Calculated properties

1. interstitial Ga in the amorphous film of an a-Ti0.33(Si,Ge)0.67/Si0.5Ge0.5 contact (site 1, 4 Ge and 1 Si neighbors, sample 1): r2SCAN (VASP, relaxed) segregation energy from the bulk 0.0168 eV, shift of the electron barrier 0.00538 eV, volume added by the dopant 1.92 Å³
2. S_Si defect coordinated to 1 Co and 4 Si at site 4 in plane 2 of Si/a-Co0.50Si0.50 junction sample 2: HSE06 + spin-orbit coupling segregation energy from the bulk -1.86 eV, shift of the electron barrier -0.663 eV